ZrV2C2 [Immm], on the lattice of TiV2C2 by r²SCAN => average nearest-neighbor distance ⟨d_NN⟩ 2.014 Å, mean Zr-site bond distance (CN = 4) 2.208 Å
MgRh2Ga [Fm-3m] by r²SCAN => electron-phonon interaction constant lambda 0.108, electron mean free path λ (300 K) 34.15 nm
Pt₂Cu [#15] by PBEsol => electron-phonon interaction constant lambda 0.398, electron mean free path λ (300 K) 5.110 nm
KFe₂IO₆ [#146] by HISS (remark: without LO-TO splitting) => highest-frequency Γ mode without LO–TO splitting 788 cm⁻¹
Y3PdZn2 [P-3m1] by PBEsol => stiffness matrix element C33 135.9 GPa, stiffness matrix element C44 33.24 GPa, unscreened plasma energy averaged over polarisation directions 3.651 eV, ω_p (basal plane) 3.782 eV, c-axis Drude plasma frequency 3.374 eV, ρ_0λ averaged over transport directions 17.66 10⁻¹⁶ Ω m²
Ge₃N₂O₃ [#63] by PBEsol (remark: doubtful) => hole eff. mass (directional harmonic avg.) 0.825 mₑ
Al3B2NAs4 [R3m] by HSE06 => ΔE_f -0.2 eV/atom
Ga3AlP4 [R3m], -0.8% uniaxial strain along [0001] by PET-MAD-S 1.6 (machine-learned potential) => mean atomic volume 20 Å3/atom
Ca3Hg2Ga [P4/mmm] by MACE-MPA-0 (machine-learned potential) (remark: without LO-TO splitting) => highest-frequency Γ mode without LO–TO splitting 159 cm⁻¹
TiSiO4 [C2221] by r²SCAN (remark: doubtful) => electron effective mass 3.81 mₑ
LiCd₂InTe₄ [#121] by PET-MAD-S 1.6+D3(BJ) (machine-learned potential) => G_VRH 12.54 GPa, VRH Young's modulus 33.37 GPa, stiffness matrix element C11 41.97 GPa, stiffness matrix element C12 26.71 GPa, stiffness matrix element C13 28.79 GPa, stiffness matrix element C33 43.95 GPa
Mg₃Zn₅S₇Se [#156] by DD-r2SCANH => computed band gap 3.7 eV
CdHgZn₂Te₄ [#8], +2% uniaxial deformation along [100], cell otherwise fixed by r²SCAN => computed minimum direct energy gap 0.719 eV
Mg2HgZnTeSe3 [Pmm2] by HSE06 (remark: doubtful: it includes the strain energy of another functional's geometry) => mixing enthalpy with respect to Pmm2 Mg₂HgZnTe₄ and Pmm2 Mg₂HgZnSe₄ 15.30 meV atom⁻¹
Tl₄SiGe₃P₄ [#8] by r²SCAN => mean atomic volume 26 Å3/atom
KIF2 [P63/mmc], +1.5% biaxial strain in the (10-10) plane by HSE06 => computed minimum direct energy gap 2.992 eV, E_strained − E_unstrained 1.076 meV atom⁻¹, mean in-plane stress σ_∥ (positive = tensile) 0.422 GPa
Sn3S2Se4 [P-3m1], +1.5% biaxial strain in the (0001) plane by HSE06+D3 => lowest zone-center optical phonon frequency (negative if imaginary) 19.33 cm⁻¹
Pb₄CaTe₅ [#139] by HLE16 => electron effective mass 0.30 mₑ
ReMoS₃Te [#156], at p = 3 GPa by rVV10 (remark: without LO-TO splitting) => highest-frequency Γ mode without LO–TO splitting 437 cm⁻¹
Y₃LuCo₄ [#8], at p = 7.5 GPa by HSE06 (remark: doubtful: it relaxed to a cell whose proportions differ from the given one's by over 8%) => computed band gap 0.0 eV
Li₂YAlO₄ [#121] by PBEsol => ΔE_f -2.9 eV/atom
Nb2MoZn [P4/mmm], -1.5% uniaxial strain along [110] by PBEsol (remark: doubtful) => average v_F 4.170 10⁵ m/s
ScPt₂Zn₃ [#191] by HSE06 => stiffness matrix element C33 271.6 GPa, stiffness matrix element C44 49.27 GPa, polycrystalline Poisson's ratio ν (Hill average) 0.337, polycrystalline longitudinal sound velocity 4.379 km/s, transverse sound velocity v_t of the polycrystalline aggregate 2.172 km/s, elastic-constant Debye temperature T_D 286.0 K
TaNbN₂ [#174] by MS0 => ΔE_f -1.2 eV/atom